First-principles data

Hf10NiPd (space group C2/m) by r²SCAN (remark: doubtful: the cell and its end members may not have kept one structure) => energy of mixing from Hf5Pd and Hf5Ni in the Cmmm structure 7.388 meV/atom